## wurtzite ZnO (P63mc), N on O's site next to interstitial Li, charge +1, spin 1/2, about Cs symmetry, nucleus: O with 4 Zn at 1.94 to 2.01 Å, 3.24 Å from the atom with the most spin, mean of 2 alike
HSE06 results
principal ¹⁷O hyperfine value (smallest in size): 0.38 MHz
principal ¹⁷O hyperfine value (middle in size): 0.44 MHz
principal ¹⁷O hyperfine value (largest in size): -16.9 MHz
core-polarization part of the isotropic ¹⁷O hyperfine coupling: 4.83 MHz

## a shorted capacitor of polar (Pca21) ZrO2 (001) between Ti-ended TiN(111) electrodes, 8 cation planes thick, rock-salt TiN strained to fit the film, abrupt single-domain model, polarization counted from cubic fluorite, with 1/2 N added for each outermost cation at its top interface, polarized away from the top interface
r²SCAN+rVV10 results
remark: not checked against measurements
out-of-plane strain in the film's middle (relative to the bulk at the same in-plane lattice): 0.2 %
mean out-of-plane polar cation-anion offset in the bulk: 0.29 Å

## the aqueous reaction H2O2 + H16GeOSi9 (SMILES [OH][Ge]12[SiH2][SiH]3[SiH2][SiH]([SiH2][SiH]([SiH2]3)[SiH2]1)[SiH2]2) → H2O + H16GeO2Si9 (SMILES [OH][Ge]12[O][SiH2][SiH]3[SiH2][SiH]([SiH2][SiH]([SiH2]3)[SiH2]1)[SiH2]2), undissociated molecules at 1 mol/L in pure water, no explicit solvent
PBE0-D3(BJ)/SMD//B3LYP-D4 results
remark: checked against only a few measurements
Gibbs energy of reaction at 25 °C: -400.2 kJ/mol

## rutile GeO2, Ga_Ge-H_i associate, charge 0, atom: Ga with 6 O at 1.88 to 2.06 Å, part of the defect
PBEsol ΔSCF on r²SCAN geometries results
remark: such values missed their lab check, which had only other elements
core-level Ga 2p binding-energy shift (relative to Ga on Ge's site at charge -1): 0.59 eV

## zircon (O4SiZr), La_Zr center, charge 0, spin 1/2, about C1 symmetry, nucleus: O with 1 Si at 1.65 Å and 1 Zr at 2.11 Å, with the most spin
HSE06 results
remark: the defect's images may have set the spin's place
isotropic ¹⁷O hyperfine coupling a: -56.8 MHz
axial ¹⁷O hyperfine coupling b (A∥ = a + 2b): -90.7 MHz
quadrupole coupling eQVzz/h of ¹⁷O: -9.19 MHz
field-gradient asymmetry η: 0.79
net spin on the atom (in its Voronoi cell): 0.555 electrons
net s spin on the atom (in its PAW sphere): 0.011 electrons

## baddeleyite (O2Zr), Mg_Zr-Ta_Zr associate, q = -2, S = 1/2, approximately C1 symmetry
DD-PBE0 on HSE06 geometries results
net spin on all the Mg atoms: 0.00 electrons
net spin on all the O atoms: 0.24 electrons
net spin on all the Ta atoms: 0.62 electrons
net spin on all the Zr atoms: 0.13 electrons

## second intermediate in the aqueous oxidation of the Ge-Si bond of Ge(SiH3)F2-SiH3 (a cluster model of SiGe) by HO2⁻, 3 further explicit waters, etchant at 1 mol/L, multistep oxidation; at this point: with the bond whole
B3LYP-D4/C-PCM results
Ge-Si distance (bond to the leaving group): 2.770 Å

## HfO2 (amorphous) on MoS2 (monolayer), O atom (bonded to 2 Hf at 1.92 to 1.96 Å with an angle of 137°; 4.7 Å from the defect's centre; 6.5 Å into the amorphous HfO2 from the other interface) at an O vacancy (charge 0; 5.1 Å into the amorphous HfO2 from the interface) in a stack
PBEsol ΔSCF on HSE06+D3(BJ) geometries results
remark: atoms' shifts narrowly missed their lab check; one small model of the interface
core-level O 1s binding-energy shift (relative to the same atom without the defect): 0.00 eV
initial-state part of the O 1s shift (relative to the same atom without the defect): 0.02 eV
final-state (screening) part of the O 1s shift (relative to the same atom without the defect): -0.02 eV

## SiGe (F-43m) with Be on 6.25% of the Ge sites (1.5×10²¹ cm⁻³), ordered alloy, periodic array of neutral dopants, at the undoped r2SCAN lattice
r²SCAN results
remark: not checked against measurements
change from spin-orbit coupling in the Fermi level's depth in the band (undoped host with as many holes in rigid bands): 0.057 eV

## α-cristobalite SiO2(101) slab bearing 4.9 single silanols (≡Si-OH) per square nanometer of surface, band of the Si-O stretch of OH bonded to Hf and Si (one mode per cell) at the reacting site after the step O-HfCl3* + H2Se → O-HfCl2(SeH)* + HCl (earlier: HfCl4 binds at O-H and loses Cl as HCl), 1.6 nm² per periodic cell
PBEsol results
remark: not checked against measurements; the product may have lower forms; rough, from few k-points
infrared intensity (per cell, summed over both in-plane directions): 250 km/mol

## amorphous phase of In-Ga-Zn-O with 1:2:1 cation stoichiometry, O atom (bonded to 2 Ga and 1 Zn at 1.83 to 2.02 Å), melt-quench model no. 6, without defects
LAK on r²SCAN geometries results
remark: such values missed their lab check; a learned potential made the glass
quadrupole coupling C_Q of ¹⁷O: 4.91 MHz

## GaSb (space group F-43m) doped with 2.7×10²⁰ cm⁻³ Mg occupying 1.56% of the Ga sublattice, neutral dopant repeated periodically, cell clamped at the dopant-free r2SCAN+rVV10 lattice, SO coupling ignored
r²SCAN results
remark: not checked against measurements
number of free holes per dopant: 1